Computed values

We ran optB86b-vdW on a SnSSe (Se-Sn-S from the bottom) on HfSe$_{2}$ bilayer with both layers on AbC sites (sites lettered from the bottom, anions in capitals, strained to a common lattice) (remark: not checked against measurements) and found that its ΔV (top vacuum − bottom vacuum) is -362.7 mV, its interlayer shear mode frequency in the rigid-layer approximation is 15.5 1/cm and its ω$_{LBM}$ (rigid layers) is 29.1 1/cm.

We ran ωB97M-V//ωB97X-D3(BJ) on the reactant complex of the gas-phase ligand exchange TaH2(CH3O)3 + BH3 → TaH3(CH3O)2 + BH2OCH3 (singlet) (remark: not checked against measurements) and found that its H − H(separated reactants) at 298 K is -171.2 kJ/mol.

When the etch step (*Si)SiF3 → *SiF + SiF2(g) (SiF2 leaving; once the site has reacted with 2 HF) on hydrogen-terminated silicon (110) with one Si-H bond per top-layer atom (1.25 nm² cell) is calculated with r2SCAN+rVV10, the Si-F distance at the transition state (a bond that the reaction forms) is 2.07 Å, the scissile Si–F bond length in the transition structure is 1.77 Å, the TS bond distance of the Si–Si bond cleaved in the reaction is 2.77 Å and the TS imag. freq. (lower limit) is 238 1/cm.

We ran r2SCAN on HSE06 geometries on a Hf substitutional on Al complexed with a S substitutional on N ($\mathrm{Hf_{Al}}$–$\mathrm{S_{N}}$) in w-AlN (charge 0, spin 1, about C3v symmetry, nucleus: S with 3 Al at 2.19 Å and 1 Hf at 2.40 Å, part of the defect, 2.4 Å from the atom with the most spin) (remark: the isotropic part lacks core polarization) and found that its isotropic ³³S hyperfine constant is -14.0 MHz and its anisotropic ³³S hyperfine parameter b (A∥ = a + 2b) is -0.66 MHz.

We ran HSE06 on r2SCAN geometries on an O atom (bonded to 3 In and 1 Zn; 3.63 Å from the defect) at an O vacancy (charge +2; the missing O was bonded to 3 In; nearest metals In at 2.0 Å, In at 2.3 Å, In at 2.4 Å, Ga at 3.1 Å and Ga at 3.4 Å) in amorphous In-Ga-Zn-O (In:Ga:Zn = 3:2:1) (remark: such values missed their lab check; a learned potential made the glass) and found that its ¹⁷O quadrupole coupling constant (C_Q) is -3.66 MHz.

When the reaction CH3CH2I* → C2H5* + I* on Mo(110) precovered with 10.7 O per nm² (1.12 nm² cell) is calculated with harmonic transition-state theory on optB88-vdW//rev-vdW-DF2 (remark: the same calculation in rev-vdW-DF2 missed its lab check on clean surfaces' barriers; the layer has a lower arrangement that the search missed; the barrier may be too high, as the path starts above the reactants' lowest state; the layer rearranges into a higher form than its reference, and a lower one may exist; any barrier to entering the layer is left out), the log10 of the reactive sticking coefficient at 300 °C, neglecting site blocking by the layer is -0.3.

We ran r2SCAN+rVV10 on monoclinic P21/c Hf$_{0.5}$Zr$_{0.5}$O$_{2}$ co-doped with Sc (6.25%) and P (6.25%) on the cation sublattice (stress-free, one quasi-random Hf14Zr14Sc2P2O64 cell) (remark: not checked against measurements) and found that its shortest pseudocubic lattice parameter is 5.129 Å, its intermediate pseudo-cubic cell parameter is 5.162 Å and its maximum pseudocubic lattice parameter is 5.339 Å.

When interstitial O near the interface of Al2O3 on cation-terminated In0.5Ga0.5As(001) (0.7 Å into the In0.5Ga0.5As from interface 2, the lower cation-terminated (001) face of In0.5Ga0.5As against Al2O3, bonded to 1 Al + 1 Ga + 1 In at charge 0, bonded to 1 Al + 1 Ga at charge -2) is calculated with hybrid DFT (HSE06) (remark: one site in one model; one charge is only metastable; the defect moves or rebonds away from this site; this method missed its lab check), the E$_{T}$,vert(-1→0) − E$_{V}$(In$_{0.5}$Ga$_{0.5}$As) is 0.78 eV, the relaxation energy after the vertical transition from charge -1 to 0 is 0.48 eV and the ΔQ between the relaxed geometries of charge states 0 and -1 is 6.0 amu^½ Å.

When a Cd substitutional on C ($\mathrm{Cd_{C}}$) in CTa in Fm$\bar{3}$m is calculated with RPBE on r2SCAN geometries (remark: not checked against measurements), the dissolution energy of Cd with bulk Cd and diamond as reference states is 7.47 eV.

We ran DD-r2SCAN on a Be substitutional on Al ($\mathrm{Be_{Al}}$) in alpha-Al$_{2}$O$_{3}$ (net spin 3 μB at charge +2 and 2 μB at charge +1) (remark: the spin is unsure) and found that its (2+/+) defect level above the top of the valence band is 1.45 eV and its (2+/+) defect level below the bottom of the conduction band is 8.70 eV.

When a Ga atom (bonded to 4 O; 3.13 Å from the defect) at an O vacancy holding two H (charge 0; as two H on metals; the missing O was bonded to 3 In and 1 Ga; nearest metals Ga at 1.9 Å, In at 2.3 Å, In at 2.4 Å, In at 2.8 Å and Zn at 3.3 Å) in low-density a-InGaZnO$_{4}$ model with ρ = 5.53 g·cm⁻³ is calculated with HSE06 on r2SCAN geometries (remark: such values missed their lab check; a learned potential made the glass; includes a lasting rearrangement of the glass), the ⁷¹Ga NMR quadrupolar coupling parameter C_Q is -14.8 MHz.

When O-adsorbed Ta(110) (θ = 19.6 O/nm², initially adsorbate-free surface) (0.92 nm² cell) is calculated with r2SCAN+rVV10 (remark: a rebuilt layer, which a real surface needn't reach), the mean net atomic charge (Bader) before modification, surface Ta that gains 1 added O neighbors is 0.11 e, the final-state mean Bader charge of surface tantalum bonded to 1 added O is 0.43 e, the mean interatomic distance, prior to modification, along the Ta–Ta back bonds that stay intact, for surface Ta binding 1 added O is 2.832 Å and the average length of the unbroken Ta–Ta back bonds after surface modification, for surface Ta atoms with 1 added O attached is 2.914 Å.

We ran r2SCAN+rVV10 on the band of the torsion of CH3 bonded to N (mixed with the skeletal bend at N bonded to two C and Hf; the 2nd highest in wavenumber of 3 such; one mode per cell) at the reacting site after the step SiMe2(NMe2)2 → SiMe2(NMe2)* + NMe2* on pristine m-HfO$_{2}$($\bar{1}$11) surface (1.3 nm² cell) (remark: such values missed their lab check in r2SCAN+rVV10; the product may have lower forms) and found that its harmonic frequency is 339 1/cm and its harmonic frequency of the deuterated isotopologue (D replacing H) is 291 1/cm.

When In adatom on free-standing 1H-MoS$_{2}$ monolayer with a MoS_3 vacancy cut from the upper face, one Mo removed with three of its S neighbours (where it lands from above) is calculated with r2SCAN+rVV10, the closest In–S distance is 3.12 Å.

When a Re substitutional on Pb ($\mathrm{Re_{Pb}}$) in galena (PbS) in Fm$\bar{3}$m (with the pure elements as reservoirs) is calculated with r2SCAN+rVV10 with HSE06 band edges (remark: not checked against measurements), the defect formation energy at mid-gap is 2.40 eV and the preferred defect charge q with the electron chemical potential at mid-gap is 2 e.

We ran DD-PBE0 on HSE06 geometries on a B substitutional on Ga complexed with an O substitutional on As ($\mathrm{B_{Ga}}$–$\mathrm{O_{As}}$) in zinc-blende AsGa in F$\bar{4}$3m (charge 0, spin 1/2, about C3v symmetry, nucleus: Ga with 4 As at 2.45 to 2.46 Å, 6.51 Å from the atom with the most spin, mean of 3 alike) (remark: this charge is never the stable one) and found that its Voronoi spin population of the atom is 0.003 electrons.